| formula | symmetry | theory | distance to the next valence band [eV] |
|---|---|---|---|
| NaLaOsH₆ | F4̄3m | DFT (r2SCAN) | 0.00 |
| Cs₂LiInBr₆ | R3̄m | r2SCAN+rVV10 | 0.00 |
| TiSiTe₆ | C2/m | r2SCAN+rVV10 | 0.17 |
| Sr₃AsP | P2₁/c | r2SCAN+rVV10 | 0.00 |